Simulation summary

DFT-PBEsol run on LuSiB in P-6m2 finished: atomic volume = 13.7 Å^3/atom
RPBE run on Ca2LaGa4 in Immm, (001)-oriented surface finished: ΔE_ads of undissociated NH3 at the RPBE level = -0.56 eV
DFT-r2SCAN run on Ta2Sb4O11 in P-1 finished: magnetic moment per atom = 0.00 Bohr magnetons per atom
DFT-r2SCAN run on Ca5Ga6O14 in Cmc21 finished: atomic volume = 13.6 Å^3/atom
DFT-r2SCAN run on Fe5Zn4 in I4/mmm, (301) surface finished: electron work function = 4.72 eV
HSE06+D3 run on Er3Cu3Sb4 in I-43d (remark: 4f moments left out) finished: magnetic moment per atom = 0.00 Bohr magnetons per atom
DFT-HSE06 run on Ba12La8Ti8TaNb7O60 in P3m1 finished: calculated energy band gap = 4.03 eV
DFT-r2SCAN run on CrBe15Si16As32 in I-4 finished: bulk modulus K = 83 GPa